First-principles data

DFT (PBE) run on ordered SnSe₁.₂₅S₀.₇₅, atomically thin sheet finished: calculated energy gap = 0.8 eV
DFT (PBE) run on AlIn₅As₆ (Cm), (010) surface plane, 12.8 Å thick film finished: calculated energy gap = 0.8 eV